Calculated properties

| crystal | space group | case | method | result | lab value |
|---|---|---|---|---|---|
| LiCd2GaTe4 | I-42m, No. 121 | - | HSE06 | volume 32.7 Å³ per atom | - |
| β-magnesium molybdate | - | Mn_Mo (site 2 of 2), substitution level 1/4 | HSE06 | calculated gap between filled and empty levels 2.151 eV; net spin moment of the cell 1 μB; largest spin moment on one atom 0.899 μB | - |
| GdFeO3-type BiRhO3 | - | (001)-oriented surface, 8.0 Å slab | r2SCAN | ionization energy 4.18 eV | - |
| LaNb2Ni9 | C2/m | neutral Nb vacancy, 36-atom cell | r2SCAN | density of states within about 0.4 eV of the Fermi level 1.060 states/eV per atom | - |
| barium oxide | F-43m, No. 216 | - | PBEsol | bulk modulus 55 GPa | BaO (Fm-3m): bulk modulus 72 GPa (adiabatic) |
| Ba3AlN3 | P63/m, No. 176 | - | r²SCAN+rVV10 | calculated widest gap near the Fermi level 0.485 eV; calculated gap between filled and empty levels 0.485 eV | - |
| Sr2Ni4Ga3Sn | C222, No. 21 | Al_Ga (4-fold site), substitution level 1/9 | PBEsol | lattice constant a 6.033 Å; lattice constant b 6.069 Å; lattice constant c 9.806 Å; mean distance from the doped site to its 4 nearest neighbours 2.530 Å; change in volume per atom 0.084 % | - |
| Hf4Ti4NiPd3 | Pm | - | HSE06 | density of states within about 0.4 eV of the Fermi level 0.575 states/eV per atom | - |